DFT results

| formula | space group | system | method | remark | result |
|---|---|---|---|---|---|
| monoclinic hafnium oxide | P2_1/c, No. 14 | Sn_Hf–Y_Hf | HSE | - | metastable transition level ε(2-/-) measured from the VBM 5.03 eV; metastable transition level ε(2-/-) measured down from the CBM 0.66 eV; metastable transition level ε(3-/2-) measured from the VBM 4.50 eV; metastable transition level ε(3-/2-) measured down from the CBM 1.19 eV |
| monoclinic zirconia | P2_1/c, No. 14 | Ca_Zr defect | r²SCAN | the host may rearrange around Ca_Zr(0) | metastable acceptor ionization energy (-/0) 0.75 eV |